compound	method	shortest Al–Ru bond length between adsorbate and surface [Å]	minimum Al-Al bond length between adsorbate and surface [Å]	shortest C–Ru bond length between adsorbate and surface [Å]	shortest F–Al bond length between adsorbate and surface [Å]	d_Al–C of the adsorbed species [Å]	longest C–H bond in the adsorbed species [Å]
Al(CH3)F2 on Al/Ru-terminated RuAl(110)	rev-vdW-DF2	2.48	2.72	2.33	1.99	2.16	1.11